DFT results

Formula	System	Method	Remark	Result
hydroxylated monoclinic HfO2 (-111) facet with 2.3 terminal OH and 2.3 μ-OH groups per nm²	O atom (in C5CrO5; bonded to C, and to Hf of the surface; one of 2 alike) of the adsorbed product of the step Cr(CO)6 → Cr(CO)5* + CO, surface concentration Γ = 0.76 nm⁻²	r²SCAN ΔSCF on r²SCAN+rVV10 geometries	not checked against measurements; the product may have lower forms	initial-state part of the O 1s shift (relative to O bonded to C in gaseous Cr(CO)6) -0.15 eV
bare hexagonal La2O3(0001)	surface O atom (bonded to 4 La; 0.9 Å below the adsorbate-free surface's top heavy atom) beside reacted HCl (split into Cl (on La) and H (on O)), coverage 0.83 per nm²	r²SCAN ΔSCF on r²SCAN+rVV10 geometries	its lab check passed, but had no case like this; the substrate's O line converged slowly; other products may be lower	initial-state part of the O 1s shift (relative to the substrate's own line) -0.27 eV
a-ZrO2 on a-Al2O3	O atom (bonded to 3 Zr at 2.05 to 2.11 Å; 2.3 Å from the defect's centre; 1.6 Å into the amorphous ZrO2 from the interface) at an O vacancy (charge -1; spin moment 1 μB; 1.9 Å into the amorphous ZrO2 from the interface) in a stack	PBEsol ΔSCF on HSE06 geometries	atoms' shifts narrowly missed their lab check; one small model of the interface	initial-state part of the O 1s shift (relative to the same atom without the defect) -0.01 eV; final-state (screening) part of the O 1s shift (relative to the same atom without the defect) -0.23 eV